Compound  System  Method  Result
gaseous LaF2  name: lanthanum difluoride  ωB97X-D3(BJ)  zero point energy (ZPE) 0.074 eV
gaseous SiFI⁻  doublet, anion of: fluoroiodosilylene  ωB97X-D3(BJ)  zero point energy (ZPE) 0.071 eV
gaseous AlS⁻  singlet, anion of: aluminium monosulfide  ωB97X-D3(BJ)  zero point energy (ZPE) 0.037 eV; vibrational frequency (harmonic) 602 cm^-1
gaseous SnEtCl3⁺  doublet, cation of: trichloro(ethyl)tin  ωB97X-D3(BJ)  zero point energy (ZPE) 1.821 eV